Calculated properties

Formula	Symmetry	System	experiment	Method	Calculated bandgap [eV]
MgCdSn2O6	R3	at 9 GPa	-	HSE06@PBE	3.4
Si2GeO6	C2	-	-	PBE+D3	4.6
Ga2SeS	No. 187	-3.6% biaxial (0001) strain at constant perpendicular cell length	-	rev-vdW-DF2	1.5
Sc2InN3	C2/m	-	-	WC	1.0
TaGeSi	No. 43	[100] axis strained uniaxially by +1%	unstrained TaGeSi (phase not stated): band gap = 0 eV (metallic, no gap)	PBEsol	0.0
ScZrRu3Ni3	No. 115	-	-	r2SCAN	0.0
Mo2S3Te	P3m1	-	-	HSE06@PBE	0.8
Sn3Ge4Si3	No. 8	+3% (11-20) biaxial strain	-	HSE06	0.0